| Formula | Space group | Case | Method | Remark | Result | measured |
|---|---|---|---|---|---|---|
| HfAuAl | F-43m | - | r²SCAN | - | directionally averaged hole effective mass (harmonic mean) 0.939 m₀ | - |
| GeTi3O8 | #149 | -4.5% uniaxial deformation along [0001], cell otherwise fixed | GGA-PBEsol | doubtful | directionally averaged hole effective mass (harmonic mean) 2.559 m₀ | - |
| ScInAlN3 | #8 | ordered Cm structure with 29% unlike-atom pairs | GGA-PBEsol | - | directionally averaged hole effective mass (harmonic mean) 0.621 m₀ | - |
| ordered Cd0.5Zn0.5Se | #156 | under uniaxial strain of +1% in the [0001] direction | GGA-PBEsol | - | directionally averaged hole effective mass (harmonic mean) 0.185 m₀; energy difference ΔE with respect to the unstrained lattice 0.627 meV/atom; uniaxial stress σ (positive in tension) 0.849 GPa | - |
| SnTi3Se8 | P-4 | - | GLLB-SC | - | directionally averaged hole effective mass (harmonic mean) 1.389 m₀ | - |
| Sr2CaTi3O9 | #123 | pressurized to 1.5 GPa | AM05 | doubtful | directionally averaged hole effective mass (harmonic mean) 1.119 m₀ | - |
| Cs2SnI6 double perovskite | - | under uniaxial strain of -1.5% in the [111] direction | TPSS | doubtful | directionally averaged hole effective mass (harmonic mean) 0.997 m₀ | - |
| HfTiS4 | Pc | - | GGA-PBEsol | - | directionally averaged hole effective mass (harmonic mean) 0.508 m₀ | - |
| 21R-SiC | #160 | - | GFN1-xTB (tight binding) | - | directionally averaged hole effective mass (harmonic mean) 0.917 m₀ | SiC (phase not stated): hole mass 1 m_e (mean value) |
| GeSi2O6 | #21 | - | GGA-PBEsol | doubtful | directionally averaged hole effective mass (harmonic mean) 3.014 m₀ | - |
| wurtzite MgTe | - | (10-10) plane strained biaxially by +1.5% | GGA-PBE | - | directionally averaged hole effective mass (harmonic mean) 0.508 m₀; energy difference ΔE with respect to the unstrained lattice 2.462 meV/atom; mean in-plane normal stress in the tension-positive convention 0.774 GPa | - |
| AgLaO2 | #166 | - | PBE+D3 | - | directionally averaged hole effective mass (harmonic mean) 1.058 m₀ | - |
| wurtzite AlN | #186 | under uniaxial strain of -2.4% in the [11-20] direction | PBE+D3(BJ) | - | directionally averaged hole effective mass (harmonic mean) 0.689 m₀; energy difference ΔE with respect to the unstrained lattice 6.067 meV/atom; uniaxial stress σ (positive in tension) -7.901 GPa | - |
| BaZrS3 | P3m1 | - | GGA-PBEsol | - | directionally averaged hole effective mass (harmonic mean) 0.891 m₀ | - |
| YSc2InN4 | I-4m2 | - | GGA-PBE | - | directionally averaged hole effective mass (harmonic mean) 0.409 m₀ | - |
| Mo4Se7Te | Pm | +4.5% biaxial strain in the (001) plane | LDA | doubtful: the gap is so narrow that the bands may be inverted | directionally averaged hole effective mass (harmonic mean) 0.732 m₀ | - |
| thortveitite-type Mg2As2O7 | C2/m | -2% uniaxial strain along [100] | GGA-PBE | - | directionally averaged hole effective mass (harmonic mean) 1.448 m₀; energy difference ΔE with respect to the unstrained lattice 1.544 meV/atom; uniaxial stress σ (positive in tension) -1.798 GPa | - |
| Rb2Te | #194 | pressurized to 6 GPa | GGA-PBE | - | directionally averaged hole effective mass (harmonic mean) 0.369 m₀ | - |
| SbF3 | Fm-3m | - | GGA-PBE | doubtful | directionally averaged hole effective mass (harmonic mean) 0.792 m₀ | - |
| ordered PbZnSeTe0.5S0.5 | #156 | - | GGA-PBEsol | - | directionally averaged hole effective mass (harmonic mean) 0.503 m₀ | - |
| β-NaS | #194 | pressurized to 2 GPa | GGA-PBE | doubtful | directionally averaged hole effective mass (harmonic mean) 0.930 m₀ | - |
| SrCaTi2O6 | P4mm | +2.4% biaxial strain in the (001) plane | LDA | doubtful | directionally averaged hole effective mass (harmonic mean) 1.203 m₀ | - |
| ordered Cd0.5Zn0.5Te | #8 | (001) plane strained biaxially by -3% | optB88-vdW | - | directionally averaged hole effective mass (harmonic mean) 0.206 m₀ | - |
| ordered Ga0.5Al0.5P0.5As0.5 | #160 | - | GGA-PBEsol | - | directionally averaged hole effective mass (harmonic mean) 0.224 m₀ | - |